DFT results

InAl2As2Sb (space group Pm) / r2SCAN / lowest optical phonon frequency at Γ (imaginary shown as negative) 32.61 cm^-1
SrAl2S4 (space group I422) / DSH / theoretical electronic band gap 5.86 eV
Na2LiBrI2 (space group Cmcm) / PBEsol (remark: doubtful: the cell and its end members may not have kept one structure) / E_mix (ref. Na3BrI2 and Li3BrI2, both I4/mmm) 9.276 meV atom⁻¹
Nb6CN2 (space group P-31m) / r2SCAN / ρ 8.072 g/cm^3 / mean nearest-neighbour distance 2.170 Å / a-axis length 5.342 Å / cell parameter along the c axis 4.974 Å / mean bond length at the N site for 6-fold coordination 2.169 Å / mean bond length at the C site for 6-fold coordination 2.180 Å
TaV2Mo5 (space group I4/mmm) / HSE06 / N(E) within ~0.2 eV of EF 0.425 states/eV per atom
GaB3PAs3 (space group Cm) / GFN1-xTB (tight binding) / Debye temperature ΘD from the average sound velocity 539.3 K
VFeCoAl (space group F-43m) / r2SCAN / atomic volume 11.5 Å3/atom
BaSr2CaSe4 (space group Cmmm) / PBEsol (remark: without LO-TO splitting) / ω_max(Γ) 197 cm^-1
Na4Au2PAs (space group Amm2) / HISS (remark: doubtful) / CBM effective mass 0.19 m_0
Sc2GaC (space group R3m), cell parameters taken from Ti2GaC / r2SCAN / N(E) within ~0.2 eV of EF 0.530 states/eV per atom / average vF 3.594 10⁵ m/s / ħω_p (directional average) 4.282 eV / Drude ħω_p (ab-plane component) 4.903 eV / unscreened plasma frequency along c 2.634 eV / direction-averaged resistivity scaling figure of merit (ρ0λ) 13.91 10⁻¹⁶ Ω m²
BaVN3 (space group Cmcm), P = 8 GPa / r²SCAN+SOC / theoretical electronic band gap 0.00 eV
Cr2InGaO8 (space group Imm2) / HISS / magnetic moment per atom 0.17 μ_B/atom